Calculated properties

| formula | symmetry | system | theory | remark | result |
|---|---|---|---|---|---|
| CsAuBr4 | P21/c, no. 14 | - | r2SCAN+rVV10 | - | main component Vzz of the EFG tensor at Au 4.70 ×10²¹ V/m²; asymmetry parameter η of the Au EFG tensor 0.52 |
| AgSO4 (silver(II) sulfate) | P-1, no. 2 | T/K = 300 | r2SCAN meta-GGA | - | a-axis lattice thermal conductivity 3.3 W m-1 K-1; κL along b 4.2 W m-1 K-1; phonon thermal conductivity parallel to c 3.4 W m-1 K-1 |
| Y2OS2 | P21/c, no. 14 | S interstitial | r2SCAN with HSE06 band edges | further charges may be stable | transition level ε(0/2−) measured down from the CBM 1.15 eV |
| cubic CsPbCl3(110)/cubic CdS(110) | - | - | r2SCAN+rVV10 with HSE06 band edges | this method missed its lab check | CBM of CsPbCl3 relative to CdS -0.16 eV |